Simulation summary

With GGA-PBEsol, we obtain for the V_Se[0] defect (site 2 of 3) in monoclinic Mg2Zn4S3Se3 (#6) (24-atom simulation cell) a calculated max. energy gap near EF of 1.559 eV and a calculated HOMO-LUMO energy gap ΔEHL of 1.559 eV. With MACE-MPA-0 (machine-learned potential), we obtain for triclinic RbSnSe2S (#2) an arithmetic mean of the Voigt and Reuss shear moduli of 5.25 GPa, a Young's modulus E in the Hill approximation of 14.06 GPa and a Poisson's ratio from the Hill-averaged bulk and shear moduli of 0.341. With PET-OMAD-S (machine-learned potential), we obtain for a (100)-oriented tetragonal In4SbTe3 surface (#139) (9.2 Å thick film) an E_surf of 0.2 J m⁻². Calculations on NdAl2Ge2 (P-3m1) with TM yield a total magnetic moment per atom of 0.7 μB per atom. Calculations on ScTaS4 (P2/m) with HSE06+D3 yield a cell volume per atom of 22 Å3/atom. Calculations on orthorhombic SrPdZn (#62) with HSE06 hybrid DFT yield an electronic density of states near the Fermi level (within about 0.4 eV) of 0.349 states/eV per atom. Calculations on Ag substituting for Pd (site 3 of 3) in Pd5Zn6 (C2/m) (1 in 15) with HSE06 hybrid DFT yield an energy of substitution of 1.4 eV. With r2SCAN meta-GGA, we obtain for BaMnAlIn2 (P4/mmm) a calculated density of 6.005 g/cm^3, an average nearest-neighbour interatomic distance of 2.677 Å, an avg. distance from Al to its 2 NNs of 2.404 Å and an avg. distance from In to its 2 NNs of 2.540 Å. With HSE06 hybrid DFT, we obtain for a (001)-oriented orthorhombic ZrCuSi surface (#62) (3.6 Å thick film) a calculated band gap Eg of 0.0 eV. With vdW-DF2, we obtain for the Se_As defect (site 2 of 2) in rhombohedral Ga7P3As4 (#146) (1 out of 8) (remark: doubtful: it includes the strain energy of another functional's geometry) an energy of substitution of 0.2 eV. Calculations on a (001)-oriented tetragonal Ta3Mo surface (#129) (13.0 Å thick film) with HSE06 hybrid DFT yield an electronic density of states near the Fermi level (within about 0.2 eV) of 0.628 states/eV per atom. With GGA-PBEsol, we obtain for the (001) surface of Ni8Te (I4/mmm) (5.4 Å film) a work function of 4.9 eV.